According to r2SCAN, an O atom (bonded to 2 In, 1 Ga and 1 Zn; 3.21 Å from the defect) at an O vacancy (charge 0; the missing O was bonded to 2 In, 1 Ga and 1 Zn; nearest metals Zn at 1.5 Å, In at 1.9 Å, Ga at 2.1 Å, In at 3.0 Å and Ga at 3.6 Å) in amorphous InGaZnO$_{4}$ generated with a cooling rate of 3 K/ps (remark: such values missed their lab check; a learned potential made the glass; includes a lasting rearrangement of the glass) has a nuclear quadrupole coupling constant C_Q of ¹⁷O of 3.80 MHz and a quadrupole asymmetry parameter η of 0.65.